| crystal | space group | system | theory | remark | electron affinity [eV] |
|---|---|---|---|---|---|
| MnSb2F12 | P-1 | (010) surface, ending in half a plane of F over Sb, half a plane of F and Mn, from the bulk band edges | r2SCAN+U+rVV10 | - | 6.11 |
| Hf2MoO6 | P-1 | (012) surface plane, outermost layer O, subsurface O and Hf2MoO2, from the bulk band edges | r2SCAN+U | - | 4.82 |
| CaAlF5 | P21/c | (001) surface, ending in F over F and Al, from the bulk band edges | r2SCAN | - | 0.84 |
| RbMg(CO3)F | P-62m | (0001) surface plane, outermost layer RbF, subsurface MgCO3, from the bulk band edges | HSE06 | - | -1.09 |
| Mg2Sn2AsP3 | C2 | (11-1) surface, ending in MgSnAsP over MgSnP2, from the bulk band edges | r2SCAN+rVV10 | - | 4.06 |
| Cd2SnSiP4 | I-4 | (001) surface plane, outermost layer a half layer of P, subsurface CdSn, from the bulk band edges | r2SCAN | - | 3.96 |
| Bi2(SO4)3 | R-3 | (01-12) surface plane, outermost layer O, subsurface O, O, O and 2 S, from the bulk band edges | HSE06 | - | 2.67 |
| LuNb6Cl18 | R-3 | (10-14) surface plane, outermost layer Cl, subsurface Cl, Cl, Cl, Nb and Cl, from the bulk band edges | r2SCAN+rVV10 | - | 5.58 |
| Ag2GaAlS4 | I-4 | (101) surface, ending in Ag over S, Ag, S and Ga, from the bulk band edges | HSE06 | - | 3.63 |
| Rb2PtS2 | Immm | (001) surface plane, outermost layer Rb, subsurface PtS2, from the bulk band edges | r2SCAN+rVV10 | The ionisation energy lies outside the usual range, so it may be wrong | 0.29 |
| AgCuCdSiTe4 | I-4 | (103) surface plane, outermost layer Ag, subsurface Te, from the bulk band edges | HSE06 | - | 4.09 |
| M'-type DyTaO4 | - | (11-1) surface plane, outermost layer O, subsurface 2 O, from the bulk band edges | r2SCAN | 4f levels left out | 2.96 |
| Ga2SnSe4 | Cccm | (001) surface plane, outermost layer a half layer of Sn, subsurface Se, from the bulk band edges | r2SCAN+rVV10 | - | 3.67 |
| LaMg2ZnP3 | P6_3/mmc | (10-12) surface plane, outermost layer a half layer of P, subsurface Mg, from the bulk band edges | r2SCAN | - | 3.92 |
| Cs2Al2As2O7 | Imm2 | (110) surface plane, outermost layer a half layer of CsO2, subsurface As, from the bulk band edges | r2SCAN | - | 1.63 |
| B20 OsSi | - | (111) surface plane, outermost layer a half layer of Os, subsurface 3 Si, from the bulk band edges | HSE06 | - | 3.74 |
| La6WO12 | R-3 | (21-34) surface plane, outermost layer 2 O, subsurface La6WO8, from the bulk band edges | r2SCAN | - | 1.50 |
| Sr3MgTa2O9 | P-3m1 | (01-12) surface, ending in half a plane of O over SrTaO, from the bulk band edges | HSE06 | - | 1.75 |
| Ba3CaO4 | Amm2 | (010) surface plane, outermost layer a half layer of Ba, subsurface O, from the bulk band edges | r2SCAN | - | -0.02 |
| CuGaTeSe | I2_12_12_1 | (011) surface plane, outermost layer Cu, subsurface Te, from the bulk band edges | r2SCAN+rVV10 | - | 4.29 |
| Ca5Ga2Sb6 | Pbam | (010) surface plane, outermost layer Sb, subsurface Sb and Ca, from the bulk band edges | HSE06 | - | 3.61 |
| Cd2Mn3O8 | C2/m | (001) surface plane, outermost layer O, subsurface O and 2 Mn, from the bulk band edges | HSE06 | - | 4.74 |
| CdGaPS | R3m | (11-20) surface plane, outermost layer CdGaPS, subsurface CdGaPS, from the bulk band edges | HSE06 | - | 3.90 |
| MnNbO4 | C2/m | (010) surface plane, outermost layer MnNbO4, subsurface MnNbO4, from the bulk band edges | r2SCAN+U | - | 5.19 |
| C6H8Ag2N4O6S | P-1 | (11-1) surface, ending in H (out of AgCHO) over HO (out of HO2), half a plane of H, CNO, half a plane of H, O (out of HO2), AgH, CH2N2SO, C, AgCO (out of AgCHO) and H, from the bulk band edges | HSE06 | - | 3.83 |
| La2TiVO6 | P2_1/c | (10-1) surface plane, outermost layer O, subsurface O and O, from the bulk band edges | HSE06 | - | 1.85 |
| α-ZnP2O6 | - | (110) surface plane, outermost layer O, subsurface ZnO, from the bulk band edges | HSE06 | - | 2.10 |
| pseudocubic Si3P4 | P-43m | (100) surface, ending in half a plane of Si over 2 P, from the bulk band edges | r2SCAN | - | 4.70 |
| AuPS4 | P-1 | (110) surface plane, outermost layer S, subsurface S and S, from the bulk band edges | HSE06 | - | 4.56 |
| BaMgBiF | P4/nmm | (102) surface plane, outermost layer MgF, subsurface Bi, from the bulk band edges | HSE06 | - | 2.31 |
| ScAl3N4 | Cm | (11-1) surface plane, outermost layer Al2N2, subsurface ScAlN2, from the bulk band edges | r2SCAN | - | 2.20 |
| In3CrF6 | R-3 | (11-20) surface, ending in In over In, 4 F, In and F, from the bulk band edges | r2SCAN+U | - | 2.97 |